DFT results

formula	space group	method	remark	energy of formation [eV per atom]	measured
Cs2Te5	C2/m	r²SCAN+SOC	doubtful: it includes the strain energy of another functional's geometry	-0.68	-
Fr6Te2SeS	P3	optB86b-vdW	doubtful: it includes the strain energy of another functional's geometry	-1.01	-
Ba3Mg2Cu2Bi4	P-3m1	r2SCAN	-	-0.72	-
NaLiSc2Te4	I-4	r²SCAN+D3(BJ)	-	-1.18	-
Zr2V3Ir	R-3m	MACE-MPA-0 (machine-learned potential)	-	-0.39	-
Ti2Ag3	C2/m	PBEsol	-	0.07	-
In3AlGa3SbAs6	Cm	SevenNet-l3i5 (machine-learned potential)	-	-0.28	-
B2 CoGa	-	optPBE-vdW	-	-0.24	formation enthalpy -71 kJ/mol (B2)
CaFeOS	Cmc21	r²SCAN+rVV10	-	-1.95	-
ScIn2S4Br	C2/m	r2SCAN	-	-1.09	-
HfZr2GeC4	P3m1	PBEsol	-	0.00	-
Fe5W3	R32	AM05	doubtful: it includes the strain energy of another functional's geometry	0.10	-
YSc4InN6	P-3m1	PET-OMAD-S (machine-learned potential)	-	-1.65	-
Cu2Ge	Fm-3m	r²SCAN+D3(BJ)	-	0.17	-
HfMoGe4	C2/m	r2SCAN	-	-0.18	-
Cu2SnSSe2	Cmc21	HSE06	-	-0.39	-
TiSb2	P4/nmm	PET-OMAD-S (machine-learned potential)	-	-0.31	-
ZrHf3Al2C2	P3m1	PET-OMAD-S (machine-learned potential)	-	-0.73	-
Hf2Se4I3Br	P1	BEEF-vdW	-	-1.00	-
MgCaZn3O5	Imm2	PBEsol	-	-1.94	-
Ga2InSbTe6	Cm	r²SCAN+D3(BJ)	-	-0.24	-
Sr4ZnIn	P4/mmm	MS0	doubtful: it includes the strain energy of another functional's geometry	-0.22	-
Hg3Sn2Se4Te	R3m	r²SCAN+rVV10	-	-0.26	-
Zn2Ga2O5	R3m	r²SCAN+D3(BJ)	-	-1.86	-
ordered CsCl0.25Br0.75	Pm-3m	HSE06	-	-1.99	-
SnZn4Se2Te3	R3m	PBEsol	-	-0.27	-
PtPb2	Fm-3m	LDA+SOC	-	-0.11	-
Nb3MoRu2	Cmmm	MS0	doubtful: it includes the strain energy of another functional's geometry	-0.29	-
BaMgO2	Cmcm	r2SCAN	-	-2.79	-
W3CuAl2	P2/m	PET-OMat-S (machine-learned potential)	-	0.13	-
BaGa2O4 (barium gallate)	I41/a	SevenNet-l3i5 (machine-learned potential)	-	-1.91	-
V2Pd	Fd-3m	SCAN+rVV10	-	-0.12	-